Calculated properties

EuHf2N3 (space group P-3m1); DFT-r2SCAN; Eu atomic magnetic moment μ(Eu): 6.58 Bohr magnetons
orthorhombic Ag₅ScZn₆ (space group Immm); DFT-r2SCAN; plasma frequency ωp: 4.97 eV; vF,rms: 6.78 ×10⁵ m/s; ρλ: 14.3 ×10⁻¹⁶ Ω m²; smallest intraband plasma frequency: 4.57 eV; plasma frequency along the direction where it is highest: 5.60 eV; resistivity × MFP along the best axis: 12.1 ×10⁻¹⁶ Ω m²
monoclinic GaO₅PbTa (space group C2/c); r2SCAN shifted to the HSE06 gap; n(0): 2.13; ion-clamped dielectric constant: 4.55; index of refraction n for 589 nm light: 2.20; long-wavelength Δn: 0.061; optical birefringence at 589 nm: 0.066; Abbe no.: 25
ScHf2Fe (space group Cmcm); DFT-r2SCAN; DOS(EF) (with SOC): 0.98 per eV per atom; atomisation energy per atom including spin-orbit effects: 5.16 eV/atom
CaLaPd5Sn2 (space group P4/mmm); DFT-r2SCAN; mean Bader basin volume V_Bader of Ca: 15.3 Å^3; mean Bader basin volume V_Bader of La: 18.9 Å^3; mean Bader basin volume V_Bader of Pd: 21.0 Å^3; mean Bader basin volume V_Bader of Sn: 24.6 Å^3
monoclinic O₄Sc₂Sr (space group C2/c); DFT-HSE06; theoretical minimum vertical gap between the valence and conduction bands: 5.85 eV; theoretical band gap including spin-orbit coupling: 5.82 eV
tetragonal BaMn₂Sb₂ (space group I4/mmm); r2SCAN+rVV10; n-type DOS effective mass: 0.63 m₀; conduction band effective density of states Nc at room temperature: 1.2e+19 per cm³; E(next same-spin CB) − E(lowest CB): 0.02 eV; hole eff. mass: 0.80 m₀; valence-band density-of-states effective mass: 2.0 m₀; VB effective density of states at room temperature: 7.3e+19 per cm³
tetragonal FeGe₂Ti (space group P4/nmm); DFT-r2SCAN; number of 4p electrons per germanium atom in filled states: 3.0; centroid of the occupied Ge 4p PDOS (EF = 0): -3.55 eV
monoclinic Ba₂NaTe₄Y (space group P2/m); DFT-HSE06; theoretical energy gap: 1.52 eV
alpha-tetragonal B; DFT-r2SCAN; mean Bader basin volume V_Bader of B: 7.7 Å^3
monoclinic FeLaO₆W (space group Pc); r2SCAN+U; fractional change in magnetic moment per fractional change in volume: 0.06; bulk modulus under hydrostatic loading: 171 GPa
trigonal FeO₆Pd₂ (space group P3̄1m); r2SCAN+rVV10; net spin moment: 0.00 μB/atom
hexagonal Nb₃S₆Sn (space group P6₃22); DFT-r2SCAN; worst-axis ρ0λ: 318 ×10⁻¹⁶ Ω m²
monoclinic CH₆N₂OS (space group P2₁/c); DFT-HSE06; theoretical energy gap: 4.92 eV
tetragonal Ru₂Si₂Yb (space group I4/mmm), Ru-99 Mossbauer data; DFT-r2SCAN; ruthenium isomer shift referenced to metallic ruthenium: -0.29 mm/s; Ru quadrupole coupling constant: 0.62 mm/s; principal component of the electric field gradient at the ruthenium site: 8.05 ×10²¹ V/m²; quadrupole asymmetry parameter for ruthenium: 0.02
monoclinic Al₆GaZn₂ (space group C2/m); DFT-r2SCAN; mean Bader basin volume V_Bader of Zn: 17.4 Å^3; mean Bader basin volume V_Bader of Ga: 20.7 Å^3; mean Bader basin volume V_Bader of Al: 15.3 Å^3
rhombohedral Ca₃Cu₂Pd₇ (space group R3̄m); DFT-r2SCAN; mean Bader basin volume V_Bader of Ca: 13.7 Å^3; mean Bader basin volume V_Bader of Pd: 20.6 Å^3; mean Bader basin volume V_Bader of Cu: 14.0 Å^3
tetragonal IrNbSr (space group P4/nmm); DFT-r2SCAN; L*: 67; redness (a*): 6; CIELAB yellow-blue coordinate b*: 0.00; metric chroma C*ab: 6
orthorhombic Au₃Cu₄In (space group Pmma); DFT-r2SCAN; plasma frequency ωp: 6.96 eV; vF,rms: 9.85 ×10⁵ m/s; ρλ: 10.6 ×10⁻¹⁶ Ω m²; smallest intraband plasma frequency: 6.56 eV; plasma frequency along the direction where it is highest: 7.20 eV; resistivity × MFP along the best axis: 10.1 ×10⁻¹⁶ Ω m²
Na3Li3In2F12 (space group Ia-3d); DFT-r2SCAN; number of 5s electrons per indium atom in filled states: 0.4; DOS-weighted average of E − E_VBM over occupied In 5s states: -3.63 eV; number of 5p electrons per indium atom in filled states: 0.5; DOS-weighted average of E − E_VBM over occupied In 5p states: -2.09 eV; number of 2p electrons per fluorine atom in filled states: 5.7; DOS-weighted average of E − E_VBM over occupied F 2p states: -1.02 eV
C5H5N6NaO (space group P21/c); r2SCAN+rVV10; conduction-band effective mass: 10.00 m₀
tetragonal Cr₃FePd₁₂ (space group P4/mmm); DFT-r2SCAN; mean Bader basin volume V_Bader of Cr: 10.7 Å^3; mean Bader basin volume V_Bader of Fe: 10.7 Å^3; mean Bader basin volume V_Bader of Pd: 16.0 Å^3
MgCoIO6 (space group P312); DFT-r2SCAN; energy separation ΔE to the next valence band: 0.14 eV
orthorhombic B₄Mo₃Sc (space group Amm2); DFT-r2SCAN; ΔHf: -0.58 eV/atom